{"compound": "orthorhombic Cu3SbTe4", "space_group": "Pmn21", "system": "(010) surface plane, 14.6 Å thin film", "method": "hybrid DFT (HSE06)", "calculated bandgap [eV]": 0.00}
{"compound": "cubic NiRh3", "space_group": "Pm-3m", "system": "(111) surface plane, 10.7 Å thin film", "method": "v2-sregTM", "calculated bandgap [eV]": 0.00}
{"compound": "monoclinic GaAl2PN2", "space_group": "C2", "method": "DFT (r2SCAN)", "calculated bandgap [eV]": 0.00}
{"compound": "Ag2FeLa5", "system": "thin (010)-oriented layer, thickness: approx. 12 Å, indexing: ordered cell, substitution: Y for outermost La", "method": "DFT (PBEsol)", "calculated bandgap [eV]": 0.00}
{"compound": "trigonal RuCrMo2N4", "space_group": "P-3m1", "system": "(10-10) surface plane, 9.7 Å thin film", "method": "DFT (PBEsol)", "remark": "doubtful", "calculated bandgap [eV]": 0.00}
{"compound": "trigonal Zn5MgSe4Te2", "space_group": "P31m", "method": "HISS", "calculated bandgap [eV]": 2.62}
{"compound": "cubic CuAuBa2", "space_group": "Fm-3m", "method": "hybrid DFT (HSE06)", "calculated bandgap [eV]": 0.00}
{"compound": "rhombohedral Al4RhYGe2", "space_group": "R-3m", "system": "(11-20) surface plane, 4.1 Å thin film", "method": "DFT (PBEsol)", "calculated bandgap [eV]": 0.00}
{"compound": "orthorhombic TaTi2Si6", "space_group": "C222", "method": "PBEsol+DMFT", "calculated bandgap [eV]": 0.00}
{"compound": "rhombohedral CuAg4", "space_group": "R-3m", "method": "DFT-LDA", "calculated bandgap [eV]": 0.00}
{"compound": "tetragonal AlZn4La5", "space_group": "P4/mmm", "system": "(110) surface plane, 10.4 Å thin film", "method": "HSE12", "calculated bandgap [eV]": 0.00}
{"compound": "α-quartz SiO2", "space_group": "P3221", "system": "(0001) surface, 9.1 Å film", "method": "HSE06@PBE", "calculated bandgap [eV]": 5.73, "measured": "bulk SiO2 (quartz, P3121): band gap = 9.0 eV (approximate)"}
{"compound": "orthorhombic ordered LaAl0.5Ga0.5", "space_group": "Cmcm", "method": "HSE12s", "calculated bandgap [eV]": 0.00}
{"compound": "orthorhombic Pd3Co3Fe", "space_group": "Imm2", "system": "(010) surface plane, 3.5 Å thin film", "method": "DFT (PBEsol)", "calculated bandgap [eV]": 0.00}
{"compound": "orthorhombic AgSrBa2", "space_group": "Pnma", "system": "(100) surface plane, 8.5 Å thin film", "method": "HSEsol", "calculated bandgap [eV]": 0.00}
{"compound": "orthorhombic In5Ag", "space_group": "Cmmm", "system": "(010) surface plane, 6.5 Å thin film", "method": "hybrid DFT (HSE06)", "calculated bandgap [eV]": 0.00}
{"compound": "tetragonal GaRu2Hf3", "space_group": "P4/mmm", "method": "DFT (r2SCAN)", "calculated bandgap [eV]": 0.00}
{"compound": "monoclinic ordered GaSe0.5S0.5", "space_group": "P2/m", "system": "2D sheet, 1L nanosheet", "method": "HSE06+D3(BJ)", "calculated bandgap [eV]": 3.04}
{"compound": "hexagonal AlY6Te2", "space_group": "P-62m", "system": "(10-10) surface plane, 21.3 Å thin film", "method": "hybrid DFT (HSE06)", "calculated bandgap [eV]": 0.00}
{"compound": "tetragonal Rh8Nb", "space_group": "I4/mmm", "method": "HISS", "calculated bandgap [eV]": 0.00}
{"compound": "Sn2PtS6", "space_group": "C2/m", "method": "DFT-LDA", "calculated bandgap [eV]": 1.14}
{"compound": "rhombohedral CuAg6", "space_group": "R-3m", "system": "(11-20) surface plane, 4.3 Å thin film", "method": "WC", "calculated bandgap [eV]": 0.00}
{"compound": "monoclinic FeSc2C2", "space_group": "C2/m", "system": "(010) surface plane, 9.2 Å thin film", "method": "hybrid DFT (HSE06)", "calculated bandgap [eV]": 0.00}
{"compound": "tetragonal Ag4CaP2", "space_group": "P42/mnm", "system": "(001) surface plane, 4.1 Å thin film", "method": "hybrid DFT (HSE06)", "calculated bandgap [eV]": 1.21}
{"compound": "monoclinic Tb3TlRb2S6", "space_group": "C2/m", "method": "hybrid DFT (HSE06)", "calculated bandgap [eV]": 3.05}
{"compound": "BaMgRu2O8", "space_group": "I-4", "method": "DFT (r2SCAN)", "remark": "doubtful: the gap is so narrow that the bands may be crossed or inverted", "calculated bandgap [eV]": 0.04}
{"compound": "NbFeP", "space_group": "Pnma", "system": "(010) surface, 5.3 Å film", "method": "DFT (r2SCAN)", "calculated bandgap [eV]": 0.00}
{"compound": "monoclinic CaSrBa4O6", "space_group": "C2/m", "method": "RS-DDH", "calculated bandgap [eV]": 4.15}
{"compound": "rhombohedral ordered In0.8Ga0.2As0.2Sb0.8", "space_group": "R3m", "system": "(11-20) surface plane, 4.5 Å thin film", "method": "hybrid DFT (HSE06)", "calculated bandgap [eV]": 1.68}
{"compound": "La6IrCo", "space_group": "R-3", "system": "(10-10) surface, 5.9 Å film", "method": "vdW-DF-C09", "calculated bandgap [eV]": 0.00}
{"compound": "orthorhombic PbSr2", "space_group": "Pnma", "method": "HISS+SOC", "calculated bandgap [eV]": 0.23}
{"compound": "Pt2Sn3", "space_group": "R-3c", "system": "(10-11) surface, 8.3 Å film", "method": "hybrid DFT (HSE06)", "calculated bandgap [eV]": 0.00}